Simulation summary

| Compound | Space group | Case | Method | Remark | Result |
|---|---|---|---|---|---|
| Au3 C6 K1 N6 Ni1 | P312, trigonal | neutral vacancy on the C sublattice, 34-atom cell | HSE | - | computed largest eigenvalue gap in the neighborhood of the Fermi level 2.693 eV; computed highest occupied to lowest unoccupied eigenvalue gap 2.693 eV; total magnetic moment per cell 6 μ_B; max. atomic spin moment m$_s$ 1.733 μ_B |
| rubidium sodium zinc sulfide RbNaZnS$_2$ | C2/c, monoclinic | neutral vacancy on the S sublattice, 30-atom cell, from the pure elements | PET-OMat-S (machine-learned potential) | - | ΔE$_f$ 3.5 eV |
| ZrFeNi3Pd | R3m | - | r²SCAN | - | ΔH$_f$ -0.3 eV/atom |
| LaCuO3 | R-3c | Sn substituting for Cu, 1 in 8 | GGA-PBEsol | - | density of electronic states g(E) within roughly 0.4 eV on either side of the Fermi level 0.282 states/eV per atom |
| Ti2Pd2GaBi | I-42d | (110) surface, 6.5 Å film | r²SCAN+D3(BJ) | - | surface energy per unit area 1.9 J m⁻² |
| demicheleite-(Cl) (bismuth sulfochloride) | - | substitutional Ge impurity at the Bi site, 1 in 8 | GW (G₀W₀@r²SCAN) | - | computed highest occupied to lowest unoccupied eigenvalue gap 1.595 eV |
| ScCuIn | P63/mmc | neutral Cu vacancy, 36-atom cell | BEEF-vdW | - | density of electronic states g(E) within roughly 0.4 eV on either side of the Fermi level 0.748 states/eV per atom |
| (11$\bar{2}$0)-oriented Cl1 Cs1 F6 surface | R$\bar{3}$, rhombohedral | 15.8 Å film | LDA | - | conduction band minimum below the vacuum level 5.3 eV |
| CsSiP2O7F | P21 | Ge substituting for P (site 2 of 2), 1 in 8 | HSE | - | a 4.618 angstrom; cell length b 8.116 angstrom; lattice parameter c 9.763 angstrom; average distance from the dopant site to its 4 nearest neighbors 1.744 angstrom; relative change in mean atomic volume 1.369 % |
| ordered Sn$_{0.875}$Si$_{0.125}$ | P$\bar{4}$m2, tetragonal | - | BEEF-vdW | - | computed bandgap 0.0 eV |
| diplatinum silicide (Pt$_2$Si) | I4/mmm, tetragonal | substitutional Cu impurity at the Si site, 1 in 8 | GGA-PBEsol | doubtful: the cell's symmetry or starting geometry may have kept it from a lower structure | density of electronic states g(E) within roughly 0.4 eV on either side of the Fermi level 0.270 states/eV per atom |
| tantalum iridium carbide Ta$_4$IrC$_2$ | P2$_1$/m, monoclinic | - | GGA-PBEsol | - | density of electronic states g(E) within roughly 0.4 eV on either side of the Fermi level 0.480 states/eV per atom |
| Al2 Cu2 Fe1 Hf2 Pd1 | Pmm2, orthorhombic | neutral Cu-on-Hf antisite, 32-atom cell | GGA-PBEsol | - | density of electronic states g(E) within roughly 0.4 eV on either side of the Fermi level 0.539 states/eV per atom; total magnetic moment per cell 0.000 μ_B; max. atomic spin moment m$_s$ 1.537 μ_B |
| V12MnAl3 | Pmmm | neutral V vacancy (site 2 of 5), 32-atom cell, from the pure elements | HSE | doubtful: it includes the strain energy of another functional's geometry | ΔE$_f$ 2.3 eV |
| ordered Hg$_{0.5}$Zn$_{0.5}$S$_{0.5}$Se$_{0.5}$ | P222$_1$, orthorhombic | substitutional Te impurity at the Se site, 12.5% Te | HSE | - | a 5.802 angstrom; cell length b 5.880 angstrom; lattice parameter c 5.804 angstrom; average distance from the dopant site to its 4 nearest neighbors 2.688 angstrom; relative change in mean atomic volume 1.370 % |
| Cu3 K2 O12 Se4 | P$\bar{1}$, triclinic | neutral vacancy on the O sublattice (site 3 of 6), 42-atom cell | HSE | doubtful: the moment doesn't fit the electron count, so bands are partly filled on this k-mesh | computed largest eigenvalue gap in the neighborhood of the Fermi level 1.748 eV; computed highest occupied to lowest unoccupied eigenvalue gap 0.000 eV; total magnetic moment per cell 5 μ_B; max. atomic spin moment m$_s$ 0.780 μ_B |